We ran HSE06 on In6PAs2Sb3 (Cm, monoclinic) and found that its calculated energy gap between occupied and unoccupied states is 0.028 eV. We ran HSE06 on Mg2AgGaSe3S (Cm, monoclinic) and found that its strong-absorption edge at α = 10 × 10⁴ cm⁻¹ is 3.769 eV, its R(589 nm) is 16.30 %, its 589 nm refractive index is 2.354, its extinction coefficient at 589 nm is 0.000, its 193 nm refractive index is 2.709 and its extinction coefficient at 193 nm is 1.360. When FeNiCu2 (P4mm) is calculated with PBEsol (remark: without LO-TO splitting), the maximum zone-center phonon frequency (no LO-TO splitting) is 290 cm-1. When Ga2AlN2P (Imm2) is calculated with PBEsol, the compression modulus is 140 GPa.